Computed values

La4Zn (space group I4/mmm) was studied in r²SCAN, where its saturation magnetic polarisation Js equals 0.074 T and its P(EF) equals 14 %.